formula  symmetry  case  functional  remark  result
GaAl2As3  P3m1  biaxial ε∥ = -1%, (10-10) plane  PBEsol  -  strain energy Es 2.191 meV atom⁻¹; direction-averaged in-plane stress σip (positive for tension) -1.482 GPa
In2Si2O7  C2/m  -1% uniaxial strain along [001]  SOGGA  -  strain energy Es 0.595 meV atom⁻¹; tension-positive uniaxial stress -1.406 GPa
chalcopyrite AgAlS2  I-42d  biaxial ε∥ = +2.4%, (001) plane  PBEsol  -  strain energy Es 4.587 meV atom⁻¹; direction-averaged in-plane stress σip (positive for tension) 1.476 GPa
InGa6As5Sb2  Imm2  biaxial ε∥ = -1%, (001) plane  r2SCAN  -  strain energy Es 1.668 meV atom⁻¹; direction-averaged in-plane stress σip (positive for tension) -1.081 GPa
Ba2ZrPbO6  Fm-3m  +1% strain along [111], no Poisson relaxation  WC  -  strain energy Es 1.079 meV atom⁻¹; tension-positive uniaxial stress 2.352 GPa
zinc-blende CdTe  F-43m  +3% strain along [001], no Poisson relaxation  MS2  -  strain energy Es 4.884 meV atom⁻¹; tension-positive uniaxial stress 1.511 GPa
Ni3Sn-type Ni3In  -  biaxial ε∥ = +4.5%, (11-20) plane  PET-OMat-S (machine-learned potential)  -  strain energy Es 37.58 meV atom⁻¹; direction-averaged in-plane stress σip (positive for tension) 9.878 GPa
ordered In0.75Al0.25As  R3m  under uniaxial strain of +0.8% in the [11-20] direction  r2SCAN  -  strain energy Es 0.454 meV atom⁻¹; tension-positive uniaxial stress 0.670 GPa
Mg2ScTaO6  R3  +0.75% biaxial strain in the (0001) plane  MACE-MPA-0 (machine-learned potential)  -  strain energy Es 1.272 meV atom⁻¹; direction-averaged in-plane stress σip (positive for tension) 2.379 GPa
K2CoF2Br2  C2/m  +2% biaxial strain in the (001) plane, other dimensions held  HSE06  doubtful: two programs disagree under PBEsol  strain energy Es 3.158 meV atom⁻¹
ScGaAl2N4  Pmm2  +1% biaxial strain in the (001) plane  mBEEF  -  strain energy Es 1.344 meV atom⁻¹; direction-averaged in-plane stress σip (positive for tension) 2.103 GPa
ScInAl2N4  P-4m2  ε_biax = +2.4% in the (001) plane, all other strains zero  vdW-DF-cx  -  strain energy Es 14.89 meV atom⁻¹; direction-averaged in-plane stress σip (positive for tension) 7.389 GPa
TlNbOBr4  C2  applied [010]–[100] shear of +1.8%  rev-vdW-DF2  -  strain energy Es 0.332 meV atom⁻¹; shear stress τ 0.213 GPa
baddeleyite-type HfO2  -  applied [001]–[010] shear of +2.25%  CHGNet 0.3.0 (machine-learned potential)  -  strain energy Es 1.289 meV atom⁻¹; shear stress τ 1.592 GPa
wurtzite BeO  -  biaxial ε∥ = -2%, (10-10) plane  PBEsol  -  strain energy Es 9.084 meV atom⁻¹; direction-averaged in-plane stress σip (positive for tension) -10.43 GPa
Cs3KAu2AsP  Pm  biaxial ε∥ = -1%, (001) plane  r2SCAN  -  strain energy Es 0.392 meV atom⁻¹; direction-averaged in-plane stress σip (positive for tension) -0.184 GPa
ScAl5N6  P-4m2  biaxial ε∥ = -0.8%, (110) plane  PBEsol  -  strain energy Es 1.109 meV atom⁻¹; direction-averaged in-plane stress σip (positive for tension) -1.948 GPa
Mg2GeO4  Imma  +2% uniaxial strain along [001]  PBEsol  -  strain energy Es 2.222 meV atom⁻¹; tension-positive uniaxial stress 3.421 GPa
In4AlGaN6  Pm  under uniaxial strain of -1% in the [100] direction  PET-OMat-S (machine-learned potential)  -  strain energy Es 0.839 meV atom⁻¹; tension-positive uniaxial stress -1.856 GPa
alpha-TiPt  -  +4.5% strain along [001], no Poisson relaxation  MEAM (force field)  -  strain energy Es 31.14 meV atom⁻¹; tension-positive uniaxial stress 13.28 GPa
Li7TaO6  R3  ε_biax = -2.25% in the (11-20) plane, all other strains zero  r2SCAN  -  strain energy Es 7.619 meV atom⁻¹; direction-averaged in-plane stress σip (positive for tension) -6.227 GPa
Si7C  Pmm2  under uniaxial strain of -2.4% in the [010] direction  GFN1-xTB (tight binding)  -  strain energy Es 5.306 meV atom⁻¹; tension-positive uniaxial stress -3.778 GPa
WMo2Se2Te4  P3m1  biaxial ε∥ = +1%, (0001) plane  r²SCAN+rVV10+SOC  -  strain energy Es 2.631 meV atom⁻¹; direction-averaged in-plane stress σip (positive for tension) 1.685 GPa
MgZn4SeTe4  Imm2  -1.2% uniaxial strain along [001]  PBEsol  -  strain energy Es 0.473 meV atom⁻¹; tension-positive uniaxial stress -0.448 GPa